Q: What does r²SCAN give for Cu₃Ag (space group Pmma)?
A: The ωp is 8.50 eV, the Fermi-surface rms average of vF is 11.4 ×10⁵ m/s, the ρλ is 7.90 ×10⁻¹⁶ Ω m², the smallest intraband plasma frequency is 8.28 eV, the ħω_p (max) is 8.71 eV and the product of resistivity and electron mean free path along the most favourable axis is 7.63 ×10⁻¹⁶ Ω m².

Task: estimate the r²SCAN result for Rh₄Zn₃Ge (space group P4/mmm).
Answer: Rh 4d contribution to N(EF) in states per eV per Rh atom 0.42, Zn 3d contribution to N(EF) in states per eV per Zn atom 0.012, Ge 4s contribution to N(EF) in states per eV per Ge atom 0.028 and Ge 4p contribution to N(EF) in states per eV per Ge atom 0.13

Q: What does r²SCAN give for Y₁₀Ga₃As₃ (space group P6̄2m)?
A: The DOS at the Fermi level is 0.40 per eV per atom.

Q: What does r²SCAN give for Ca2Au9Bi (space group R-3m)?
A: The DOS at the Fermi level is 0.25 per eV per atom.

Task: estimate the r²SCAN result for MnRhCuAu (space group I4̄m2).
Answer: volume 14.3 Å^3/atom

Task: estimate the r²SCAN result for Ba₂SrPd₂ (space group Immm).
Answer: magnitude of the Sr quadrupole coupling constant 78.9 MHz, frequency of the uppermost Sr NQR line 13.1 MHz, principal EFG component Vzz at the Pd site 7.05 ×10²¹ V/m², quadrupole asymmetry parameter for palladium 0.91, magnitude of the Pd quadrupole coupling constant 112 MHz and frequency of the uppermost Pd NQR line 30.2 MHz

Q: What does r²SCAN give for Cu₁₂Zn₃Si (space group P4/mmm)?
A: The DOS at the Fermi level is 0.29 per eV per atom.

Q: What does r2SCAN+rVV10 give for HfTaTe4 (space group C2/m)?
A: The wavelength at the reflectance minimum is 390 nm and the reflectivity at the dip is 27 %.

Task: estimate the r²SCAN result for Lu₁₅ScO₂₄ (space group C2).
Answer: E above hull 4 meV/atom, cohesive energy (E_coh) 7.28 eV atom⁻¹ and mass per unit volume 9.21 g/cm3

Q: What does r²SCAN give for LaNi6Al6 (space group Immm)?
A: The DOS at the Fermi level is 0.56 per eV per atom.

Task: estimate the HSE result for Fe₂TiO₄ (space group C2/c).
Answer: maximum magnitude of the atomic-sphere moment μ(Fe) 3.45 μ_B
When Fe2TiO4 (phase not stated) is measured, the ordered moment is 4.2 μB (for Fe, 4.2 K).

Task: estimate the r2SCAN+rVV10 result for CeHg₃Se₂F₆ (space group C2/m).
Answer: electron mass parallel to the c-axis 7.5 m_e

Q: What does r²SCAN give for Au₂F (space group C2)?
A: The average net Bader charge per Au atom is 0.32 e and the average net Bader charge per F atom is -0.65 e.

Q: What does r²SCAN give for Sm₂Pd₂Pb (space group P4/mbm)?
A: The principal EFG component Vzz at the Pd site is 11.9 ×10²¹ V/m², the quadrupole asymmetry parameter for palladium is 0.07, the magnitude of the Pd quadrupole coupling constant is 191 MHz, the frequency of the uppermost Pd NQR line is 57.1 MHz, the principal EFG component Vzz at the Pb site is 18.3 ×10²¹ V/m² and the quadrupole asymmetry parameter for lead is 0.00.

Task: estimate the r²SCAN result for Cu2PS3 (space group Imm2).
Answer: principal EFG component Vzz at the Cu site -0.79 ×10²¹ V/m², quadrupole asymmetry parameter for copper 0.06, magnitude of the Cu quadrupole coupling constant 4.21 MHz, frequency of the uppermost Cu NQR line 2.11 MHz, principal EFG component Vzz at the P site -4.99 ×10²¹ V/m² and quadrupole asymmetry parameter for phosphorus 0.57

Task: estimate the r²SCAN result for C30H30HgN4 (space group P-1).
Answer: r2SCAN band gap without spin-orbit coupling 1.78 eV

Q: What does r²SCAN give for AuGe₁₃Si₁₇P (space group Pm)?
A: The minimum silicon–phosphorus bond distance d_min is 2.26 Å, the nearest-neighbour spacing d(Si–Si) is 2.35 Å, the minimum germanium–silicon bond distance d_min is 2.39 Å and the minimum gold–silicon bond distance d_min is 2.40 Å.

Task: estimate the r2SCAN shifted to the HSE06 gap result for KSmPdO3 (space group C2/m).
Answer: static index of refraction (electronic only) 2.14, optical permittivity ε_opt 4.59, refractive index at 589 nm 2.24, long-wavelength Δn 0.299, Δn at 589 nm 0.392 and optical absorption edge at 1 μm⁻¹ (direct transitions only) 3.02 eV

Q: What does r2SCAN+U give for NiPtO₄ (space group I4₁md)?
A: The net spin moment is 0.38 μ_B/atom.

Task: estimate the r²SCAN result for Nb₂V₃W₂ (space group C2/m).
Answer: minimum vanadium–tungsten bond distance d_min 2.63 Å, nearest-neighbour spacing d(V–V) 2.64 Å and nearest-neighbour spacing d(Nb–Nb) 2.71 Å

Q: What does HSE give for LaMgN₃ (space group P1̄)?
A: The calculated VBM–CBM gap is 0.00 eV.

Task: estimate the HSE result for C7H5CuN3O2 (space group Pnma).
Answer: calculated minimum direct band gap 3.50 eV

Q: What does r²SCAN give for Ba₃(AsO₄)₂ (space group R3̄m)?
A: The rigidity modulus is 36.3 GPa, the tensile modulus is 94.3 GPa, the transverse contraction ratio is 0.30, the mass per unit volume is 5.57 g/cm3, the bulk modulus of elasticity is 77.1 GPa and the universal anisotropy is 0.30.
As measured, Ba3(AsO4)2 (R-3m) has a density of 5.6 g/cm³ (trigonal).

Task: estimate the r2SCAN+rVV10 result for Tl5AsS4Cl2 (space group Amm2).
Answer: electron occupation of the 6s subshell per thallium atom 1.9, centre of gravity of the occupied Tl 6s states with respect to the top of the valence band -4.11 eV, electron occupation of the 6p subshell per thallium atom 0.9, electron occupation of the 4s subshell per arsenic atom 1.4, centre of gravity of the occupied As 4s states with respect to the top of the valence band -13.05 eV and electron occupation of the 4p subshell per arsenic atom 2.7

Q: What does HSE give for Y₂Zr₂O₅Se₂ (space group I4/mmm)?
A: The calculated VBM–CBM gap is 2.69 eV.

Task: estimate the HSE result for Ba₂CoBr₆ (space group P2₁/c).
Answer: calculated VBM–CBM gap 3.85 eV

Q: What does r²SCAN give for Rh₄Pb₅ (space group Fmmm)?
A: The electron occupation of the 4d subshell per rhodium atom is 8.4, the Rh 4d-band center vs. EF (occupied states) is -2.27 eV, the electron occupation of the 6s subshell per lead atom is 1.6, the Pb 6s-band center vs. EF (occupied states) is -8.84 eV, the electron occupation of the 6p subshell per lead atom is 2.3 and the Pb 6p-band center vs. EF (occupied states) is -3.20 eV.

Task: estimate the r2SCAN+U shifted to the HSE06 gap result for CaCo(SeO4)2 (space group R-3).
Answer: ordinary refractive index at 589 nm 1.91 and c-axis refractive index at 589 nm 1.85

Q: What does r2SCAN+U give for SrMn(SO₄)₂ (space group R3̄)?
A: The stiffness coefficient c15 is -1.6 GPa.

Task: estimate the r²SCAN result for CeAgOTe (space group P4/nmm).
Answer: electron mass m* in the basal (ab) plane 2.9 m_e and electron mass parallel to the c-axis 24 m_e

Q: What does r2SCAN+U+rVV10 give for Mg2NiI6 (space group P-31m)?
A: The average net Bader charge per Mg atom is 1.67 e, the average net Bader charge per Ni atom is 0.81 e and the average net Bader charge per I atom is -0.69 e.

Q: What does HSE give for C₆H₄Br₂S₃ (space group P2₁/c)?
A: The calculated minimum direct band gap is 3.87 eV and the bandgap calculated with spin–orbit coupling (SOC) is 3.82 eV.